In2O3:Ce (Ia-3, [Ce] = 9.5×10²⁰ cm⁻³, 3.12% of In sites), neutral dopant in a periodic supercell, site coordinated by 6 O, undoped r2SCAN lattice parameters, site symmetry 2, without SOC; r2SCAN (remark: not checked against measurements; another form is close in energy, and other methods may prefer it; the mass is rough, as the band is strongly mixed; dopant states pin the Fermi level, so the carrier count is an estimate); band velocity relative to the undoped band's (corrected for the array's band folding, conduction band, at the level that 0.5 electrons per dopant would reach): 0.86
Pb-substituted 3C-SiC (F-43m, 1.56% of the C sublattice, dopant concentration 7.6×10²⁰ cm⁻³), periodic neutral impurities, r2SCAN lattice of the undoped host, spin-orbit coupling neglected; r2SCAN (remark: not checked against measurements); v_doped/v_undoped (conduction band velocity, supercell folding corrected, at the filling level for one electron per dopant): 1.01; fraction of spectral weight remaining in the unfolded conduction band at the one-electron-per-dopant filling level: 88 %; Pb-projected weight of the conduction band at the EF expected for one electron per dopant: 3.2 %; projection of the pristine host conduction band onto the atom the dopant replaces, at the Fermi energy assuming one electron per dopant: 0.4 %
lead-doped R3m InGaZnO4 with a dopant concentration of 3.1×10²¹ cm⁻³ (25% of the zinc sites), layered Ga/Zn ordering, periodically repeated neutral impurities of Cs symmetry, r2SCAN lattice of the pure host crystal, spin-orbit coupling not included; LAK on r2SCAN geometries (remark: not checked against measurements; the host is distorted throughout the cell); v_doped/v_undoped (conduction band velocity, supercell folding corrected, at the filling level for one electron per dopant): 0.86; fraction of spectral weight remaining in the unfolded conduction band at the one-electron-per-dopant filling level: 65 %; Pb-projected weight of the conduction band at the EF expected for one electron per dopant: 7.9 %; projection of the pristine host conduction band onto the atom the dopant replaces, at the Fermi energy assuming one electron per dopant: 2.0 %
ZnTe (space group F-43m) doped with 2.8×10²⁰ cm⁻³ P occupying 1.56% of the Te sublattice, periodically repeated neutral impurity, at the pure host's r2SCAN+rVV10 lattice constants, SOC not included; LAK on r2SCAN geometries (remark: not checked against measurements); folding-corrected band slope dE/dk at the Fermi surface relative to the undoped band's: 0.98; unfolded spectral weight at the Fermi level: 97 %; P-derived fraction of the band at the Fermi level EF: 2.0 %; replaced-atom character of the undoped band at the Fermi surface: 1.3 %
rutile GeO2 (P42/mnm) with H on 1.04% of the O sites (7.5×10²⁰ cm⁻³), periodic array of neutral dopants, at the undoped r2SCAN lattice, no spin-orbit coupling; LAK on r2SCAN geometries (remark: not checked against measurements; the mass is rough, as the band is strongly mixed); folding-corrected band slope dE/dk at the Fermi surface relative to the undoped band's: 0.67
Zr-doped GaN (P63mc, 2.78% of Ga sites substituted, 1.2×10²¹ cm⁻³), periodic neutral impurities, r2SCAN lattice of the undoped host, spin-orbit coupling neglected; r2SCAN (remark: not checked against measurements); folding-corrected band slope dE/dk at the Fermi surface relative to the undoped band's: 0.96; unfolded spectral weight at the Fermi level: 94 %; Zr-derived fraction of the band at the Fermi level EF: 3.1 %; replaced-atom character of the undoped band at the Fermi surface: 1.0 %
cubic SrTiO3 (Pm-3m) with Ta/(Ta+Ti) = 3.7% (6.2×10²⁰ cm⁻³), periodic neutral impurities, r2SCAN lattice of the undoped host, spin-orbit coupling neglected; r2SCAN (remark: not checked against measurements; forms that distort the whole host were lower); folding-corrected band slope dE/dk at the Fermi surface relative to the undoped band's: 1.01; unfolded spectral weight at the Fermi level: 99 %; Ta-derived fraction of the band at the Fermi level EF: 1.9 %; replaced-atom character of the undoped band at the Fermi surface: 3.6 %
ZnTe (F-43m) with Sb on 6.25% of the Te sites (1.1×10²¹ cm⁻³), periodic array of neutral dopants, at the undoped r2SCAN+rVV10 lattice, no spin-orbit coupling; r2SCAN (remark: not checked against measurements; the mass is rough, as the band is strongly mixed); folding-corrected band slope dE/dk at the Fermi surface relative to the undoped band's: 1.03
SiGe (space group F-43m) doped with 3.7×10²⁰ cm⁻³ Be occupying 1.56% of the Ge sublattice, ordered alloy, neutral dopants in a periodic supercell, undoped r2SCAN lattice parameters, without SOC; TASK on r2SCAN geometries (remark: not checked against measurements); folding-corrected band slope dE/dk at the Fermi surface relative to the undoped band's: 0.97; unfolded spectral weight at the Fermi level: 76 %; Be-derived fraction of the band at the Fermi level EF: 3.9 %; replaced-atom character of the undoped band at the Fermi surface: 1.0 %
AlSb (space group F-43m) doped with 2.7×10²⁰ cm⁻³ Ge occupying 1.56% of the Al sublattice, periodically repeated neutral impurity, at the pure host's r2SCAN+rVV10 lattice constants, SOC not included; r2SCAN (remark: not checked against measurements); v_doped/v_undoped (conduction band velocity, supercell folding corrected, at the filling level for one electron per dopant): 0.99; fraction of spectral weight remaining in the unfolded conduction band at the one-electron-per-dopant filling level: 92 %; Ge-projected weight of the conduction band at the EF expected for one electron per dopant: 1.9 %; projection of the pristine host conduction band onto the atom the dopant replaces, at the Fermi energy assuming one electron per dopant: 0.7 %
In2O3:Se (Ia-3, [Se] = 4.8×10²⁰ cm⁻³, 1.04% of O sites), periodic neutral impurities, r2SCAN lattice of the undoped host, spin-orbit coupling neglected; r2SCAN (remark: not checked against measurements); v_doped/v_undoped (conduction band velocity, supercell folding corrected, at the filling level for one electron per dopant): 1; fraction of spectral weight remaining in the unfolded conduction band at the one-electron-per-dopant filling level: 98 %; Se-projected weight of the conduction band at the EF expected for one electron per dopant: 0.7 %; projection of the pristine host conduction band onto the atom the dopant replaces, at the Fermi energy assuming one electron per dopant: 0.4 %
SiGe (space group F-43m) doped with 7.3×10²⁰ cm⁻³ Mn occupying 3.12% of the Si sublattice, ordered alloy, neutral dopants in a periodic supercell, undoped r2SCAN lattice parameters, without SOC; HSE06 on r2SCAN geometries (remark: not checked against measurements); v_doped/v_undoped (conduction band velocity, supercell folding corrected, at the filling level for one electron per dopant): 0.98; fraction of spectral weight remaining in the unfolded conduction band at the one-electron-per-dopant filling level: 92 %; Mn-projected weight of the conduction band at the EF expected for one electron per dopant: 3.5 %; projection of the pristine host conduction band onto the atom the dopant replaces, at the Fermi energy assuming one electron per dopant: 1.5 %
cubic SrTiO3 (Pm-3m) with Nb/(Nb+Ti) = 3.7% (6.2×10²⁰ cm⁻³), periodic neutral impurities, r2SCAN lattice of the undoped host, spin-orbit coupling neglected; r2SCAN (remark: not checked against measurements; forms that distort the whole host were lower); folding-corrected band slope dE/dk at the Fermi surface relative to the undoped band's: 1.02; unfolded spectral weight at the Fermi level: 95 %; Nb-derived fraction of the band at the Fermi level EF: 3.9 %; replaced-atom character of the undoped band at the Fermi surface: 3.6 %
BAs (F-43m) with S on 1.56% of the As sites (5.7×10²⁰ cm⁻³), periodic array of neutral dopants, at the undoped r2SCAN lattice, no spin-orbit coupling; HSE06 on r2SCAN geometries (remark: not checked against measurements); folding-corrected band slope dE/dk at the Fermi surface relative to the undoped band's: 0.96; unfolded spectral weight at the Fermi level: 85 %; S-derived fraction of the band at the Fermi level EF: 5.3 %; replaced-atom character of the undoped band at the Fermi surface: 0.9 %
2H-WS2 (P63/mmc) with Cl on 1.56% of the S sites (5.7×10²⁰ cm⁻³), bulk layered crystal, periodic array of neutral dopants, at the undoped r2SCAN+rVV10 lattice, site symmetry m, no spin-orbit coupling; r2SCAN on r2SCAN+rVV10 geometries (remark: not checked against measurements; another form is close in energy, and other methods may prefer it); v_doped/v_undoped (conduction band velocity, supercell folding corrected, at the filling level for one electron per dopant): 0.88; fraction of spectral weight remaining in the unfolded conduction band at the one-electron-per-dopant filling level: 90 %; Cl-projected weight of the conduction band at the EF expected for one electron per dopant: 1.6 %; projection of the pristine host conduction band onto the atom the dopant replaces, at the Fermi energy assuming one electron per dopant: 0.3 %
R3m-structured InGaZnO4 with 7.7×10²⁰ B atoms per cubic centimeter in place of 6.25% of its Zn atoms, layered Ga/Zn ordering, periodically repeated neutral impurities of Cs symmetry, r2SCAN lattice of the pure host crystal, spin-orbit coupling not included; LAK on r2SCAN geometries (remark: not checked against measurements; another form is close in energy, and other methods may prefer it); folding-corrected band slope dE/dk at the Fermi surface relative to the undoped band's: 0.99; unfolded spectral weight at the Fermi level: 97 %; B-derived fraction of the band at the Fermi level EF: 0.2 %; replaced-atom character of the undoped band at the Fermi surface: 0.5 %